First-principles data

PBEsol run on trigonal Ga2Al4P5As (P3m1, No. 156) finished: atomic volume = 20.7 Å³ per atom
SevenNet-l3i5+D3(BJ) (machine-learned potential) run on CCl3F3Ge (C2/m) finished: atomic volume = 22.0 Å³ per atom
PBEsol run on TaAs2 (C2/m) finished: atomic volume = 17.7 Å³ per atom
r2SCAN run on monoclinic ordered AlGaS0.5Te2.5 (Cm, No. 8) finished: atomic volume = 30.6 Å³ per atom